We ran ωB97X-D3(BJ) on the gas-phase oxidative addition Ir(C2H4)Cp + SiH2Cl2 → IrH(SiHCl2)(C2H4)Cp and found that its Hirshfeld (stockholder) charge of iridium in the product is 0.11 e.